According to DFT-r2SCAN, a Si dangling bond (backed by three C) near the interface of SiO2 on 4H-SiC(1-100) (0.4 Å into the 4H-SiC from interface 2) (remark: one site in one model; shallow levels aren't counted; a nearby site is lower; a lower state of another sort isn't counted) has an equilibrium defect charge at EF − EV = 0, referenced to the 4H-SiC valence band of 1 e and an equilibrium defect charge with EF aligned to the bottom of the conduction band of 4H-SiC of -1 e.

According to DFT-r2SCAN, a C dangling bond (backed by three Si) near the interface of Al2O3 on 4H-SiC(0001) (1.0 Å into the 4H-SiC from interface 2, the C face, (000-1), of 4H-SiC against Al2O3) (remark: one site in one model; shallow levels aren't counted) has an equilibrium defect charge at EF − EV = 0, referenced to the 4H-SiC valence band of 0.00 e and an equilibrium defect charge with EF aligned to the bottom of the conduction band of 4H-SiC of -1 e.